crystal, symmetry, functional, small-sphere absorption in water over the 400–700 nm range [μm²/μm³], small-sphere absorption in water over the 700–1350 nm range [μm²/μm³]
MgZrCoRh, "F-43m, #216", r2SCAN, 14, 5.6
PdCu5Ge2, "Pbam, #55", r2SCAN, 27, 2.3
Hf5AlSn2, "I4/mcm, #140", r2SCAN, 16, 6.0
Sc3Pt4In, "R-3m, #166", r2SCAN, 27, 4.7
ordered HgTe0.5S0.5, "P-4m2, #115", r2SCAN+rVV10, 10, 3.1
Y3Pd5, P-62m, r2SCAN, 16, 7.2
AgSn2GeTe4, "P2/m, #10", r2SCAN+rVV10, 9.9, 3.0
Sc2Pd3Si, "P6_3/mmc, #194", r2SCAN, 16, 4.7
ScTi5N4, "C2/m, #12", r2SCAN, 18, 5.5
Mg5Ag3, "I4/mmm, #139", r2SCAN, 10, 4.0
NbZn13, "C2/m, #12", r2SCAN, 9.2, 3.2
TiMo5Ga2, P-4m2, r2SCAN, 8.8, 3.6
Zr4RhCd, P4/mmm, r2SCAN, 14, 4.6
Pd2IrTe4, "C2/m, #12", r2SCAN, 20, 5.2
HfRu2Zn, P4/mmm, r2SCAN, 12, 7.8
Ti4InC3, "P6_3/mmc, #194", r2SCAN, 12, 4.5